formula  system  theory  remark  Arrhenius desorption activation energy of the intact molecule at 250 °C [eV]  log10 of the first-order rate constant for molecular desorption in s⁻¹ at 150 °C  log10 of the first-order rate constant for molecular desorption in s⁻¹ at 250 °C  log10 of the first-order rate constant for molecular desorption in s⁻¹ at 350 °C
amorphous SiO2 with 4.1 OH per nm²  bis(ethylcyclopentadienyl)ruthenium adsorbed on a full inhibitor layer of butyl(dimethylamino)dimethylsilane (bound by SiMe2(nBu)(NMe2) + H* → SiC6H15* + C2H7N; 2.1 per nm²), less one molecule per cell,, 1.45 nm² cell  transition-state theory on ωB97M-V//r2SCAN+rVV10  not checked against measurements; one patch of a glass that a learned potential made; the slab has a lower form; with estimated vibrations  1.13  4.8  7.4  9.1